Relaxed structures from a DFT study of the aqueous oxidation of the Ge-Si bond of Ge(SiH3)(OH)2-SiH3 (a cluster model of SiGe) by H2O2 with H3O⁺; 3 further explicit waters, its parts already together, multistep oxidation

They can include metastable forms and fragments. Learned potentials proposed many of the starting structures.

The reactants' complex (1 Ge, 19 H, 8 O and 2 Si atoms, charge +1, singlet), relaxed in B3LYP-D4 in a continuum of water:
30
pbc="F F F"
O 1.163 -0.367 0.261
Ge 0.421 1.149 -0.382
O -1.373 1.044 0.276
Si 1.27 3.082 0.777
Si 0.233 0.931 -2.776
O -0.538 -2.697 -2.32
O -1.268 -2.838 -1.086
O 1.227 -0.198 3.012
O 1.906 -2.413 -1.33
O -1.366 0.708 2.803
O -2.904 -0.67 -0.807
H 1.709 -1.688 -0.684
H -1.424 0.928 1.301
H 0.403 4.239 0.45
H 1.255 2.806 2.232
H 2.655 3.317 0.303
H -1.112 0.411 -3.105
H 1.301 0.014 -3.234
H 0.424 2.284 -3.35
H -0.442 0.407 2.983
H -1.624 -3.743 -1.143
H -1.997 0.347 -0.171
H 1.384 -1.009 3.523
H 1.867 0.447 3.355
H 0.406 -2.638 -1.984
H 2.18 -3.172 -0.792
H -3.176 -0.371 -1.689
H -1.471 1.538 3.294
H -2.373 -1.491 -0.958
H 1.265 -0.358 1.243
